First-principles data

[HSE06] 4H-SiC (space group P63mc), Mg on Si's site next to interstitial F, 4H polytype, charge 0, spin 1/2, on the quasi-cubic site of Si, about Cs symmetry, nucleus: C with 4 Si at 1.86 to 1.89 Å, 2.92 Å from the atom with the most spin, mean of 2 alike: smallest-magnitude principal value of the ¹³C hyperfine tensor = 3.03 MHz, ¹³C hyperfine tensor eigenvalue with the second-largest absolute value = 3.28 MHz, largest-magnitude principal value of the ¹³C hyperfine tensor = 10.5 MHz, core-polarization correction to the ¹³C Fermi-contact hyperfine coupling = -2.13 MHz